First-principles data

MgHfO3 (R-3) by PBEsol → formation enthalpy -3.26 eV atom⁻¹
PtIr₃(112̄0) surface (#166), film thickness 5.5 Å by PBEsol → γ_surf 3.10 J m-2
AgTeI (C2/m) by PBEsol → lattice parameter along the a axis 12.87 Å, lattice constant b 4.198 Å, length of lattice vector c 8.073 Å, ρ 6.532 g/cm³, mean nearest-neighbour distance 2.715 Å, lattice angle β of the conventional cell 122.3 °
GaAgAu₂Sc₄ (#166), neutral Ga on the Ag site (GaAg), 32-site supercell by PBEsol → density of electronic states g(E) within roughly 0.4 eV on either side of the Fermi level 0.875 states/eV per atom